First-principles data

Compound  System  Functional  Remark  Highest filled level relative to the wurtzite film's (aligned at the anions) [eV]  Lowest empty level relative to the wurtzite film's (aligned at the anions) [eV]
layered hexagonal (held flat) GaN with Zn on 16.7% of the cation sites and Hf on 16.7% of the cation sites  clamped to the wurtzite phase's (0001) plane at +2% biaxial strain, one quasi-random Ga32Zn8Hf8N48 cell  HSE06 on r2SCAN+rVV10 geometries  not checked against measurements  0.30  0.27
held-flat layered hexagonal AlN with 6.25% O substituting on the anion sublattice and 2.08% charge-compensating vacancies on the cation sublattice  clamped to the wurtzite phase's (0001) plane at -3% biaxial strain, Al47N45O3 cell  HSE06 on r2SCAN+rVV10 geometries  not checked against measurements  0.55  0.63